First-principles data

K3SbS4 in Cmc21
functional: GGA-PBE
d_max from S to its first coordination shell: 2.376 Å

ZrTiSi2 in P21/m, -0.5% biaxial strain in the (010) plane
functional: GGA-PBE
average DOS within approximately ±0.2 eV of the Fermi level: 0.297 states/eV per atom
E_strained − E_unstrained: 0.710 meV per atom
average in-plane stress (σxx + σyy)/2 (tensile > 0): -1.359 GPa

rhombohedral Y₂Sc₃N₅ in R3̄m, rhombohedral
functional: DFT-LDA
unit cell dimension a: 3.249 Å
c lattice constant: 39.79 Å
density ρ: 5.240 g/cm^3
average nearest-neighbor distance: 2.279 Å
shortest Y–neighbor distance in the first coordination shell: 2.356 Å
d_max from Y to its first coordination shell: 2.356 Å

trigonal Ba₃TiSn₂O₉ in P3̄m1, trigonal
functional: SevenNet-l3i5 (machine-learned potential)
Voigt–Reuss–Hill shear modulus: 92.43 GPa
Young's modulus (Voigt–Reuss–Hill average): 229.3 GPa
second-order elastic constant C11: 273.0 GPa
second-order elastic constant C12: 86.39 GPa
second-order elastic constant C13: 82.22 GPa
second-order elastic constant C33: 278.4 GPa

Be2Cd4Se3Te3 in P3m1
functional: PET-OMAD-S (machine-learned potential)
ΔEf: -0.40 eV/atom

orthorhombic GeSi₅ in Pmma, orthorhombic
functional: HSEsol
computed band gap: 1.13 eV

NaZnSb in P4/nmm
functional: PBE+SOC
average DOS within approximately ±0.2 eV of the Fermi level: 0.070 states/eV per atom

ZrTiC2 in P4/mmm
functional: r2SCAN meta-GGA
mean atomic volume: 11.7 Å³ per atom

tetragonal Au₂MnF₆ in P4₂/mnm, tetragonal
functional: PBE+U
unit cell dimension a: 5.034 Å
c lattice constant: 10.96 Å

tetragonal ordered HgSe₀.₅S₀.₅ in P4̄m2, tetragonal
functional: DFT-LDA
computed band gap: 0.00 eV

α-NaOH in Cmcm, +5.4% shear strain between [100] and [010]
functional: r2SCAN meta-GGA
computed band gap: 3.43 eV

GeSe₂, nanosheet, in-plane εxx = εyy = +1.6%
functional: GGA-PBEsol
ionization energy: 5.86 eV